Calculated properties

Within HSE06, Hf2PtNiGe2 [R3m, no. 160] (using the Ti2PtNiGe2 cell parameters) is found to have a calculated direct band gap of 1.845 eV.
W2IrNi [Pmm2, no. 25] (+1.5% strain applied along the [100] axis) was studied in PBEsol, where its electronic density of states near the Fermi level (within about 0.2 eV) equals 0.637 states/eV per atom, its Fermi-surface average of vF equals 4.305 10⁵ m/s, its E(ε) − E(0) equals 4.400 meV per atom and its uniaxial tensile stress (negative in compression) equals 6.873 GPa.
Within HISS, CrGe [P213] (+1% biaxial strain in the (001) plane) is found to have an electronic density of states near the Fermi level (within about 0.2 eV) of 0.378 states/eV per atom, a DOS spin polarization near EF of -6.51 % and a maximum spin magnetic moment on a single atom of 3.919 μ_B.
InSbF6 [C2/m, no. 12] (+0.75% shear deformation between [100] and [010]) was studied in r2SCAN (remark: doubtful: the cell may not be fully relaxed), where its E(ε) − E(0) equals -0.009 meV per atom.
Within r2SCAN, SrAgBi [Cmc21, no. 36] is found to have a calculated bandgap of 0.0 eV.
GeS2 [P41212, no. 92] was studied in r2SCAN, where its highest Γ-point phonon frequency of the simulation cell equals 431.6 1/cm.
Ca3VO4 [P2/c, no. 13] was studied in PET-OMat-S (machine-learned potential), where its B0 equals 115 GPa.
SnCd4Se4Te [R3m, no. 160] (using the SnGe4Se4Te cell parameters) was studied in N12, where its electronic density of states near the Fermi level (within about 0.2 eV) equals 0.153 states/eV per atom.
In experiments on unstrained TiCo (Pm-3m), the band gap is 0 eV (a metal, no gap). Within HSE06, CsCl-type TiCo (under biaxial strain of +3% in the (110) plane) (remark: doubtful) is found to have a calculated bandgap of 0.0 eV.
Within PBEsol, Zn5S2Se3 [R-3m] is found to have a formation enthalpy of -0.5 eV per atom.
TiTaNbIr [F-43m, no. 216] was studied in WC, where its electronic density of states near the Fermi level (within about 0.2 eV) equals 0.763 states/eV per atom and its Fermi-surface average of vF equals 3.631 10⁵ m/s.
Within HSE06, Zn6SeS5 [P31m] (remark: doubtful: it includes the strain energy of another functional's geometry) is found to have an energy relative to the composition-weighted average of ZnS and ZnSe in their P63mc forms of 3.582 meV per atom.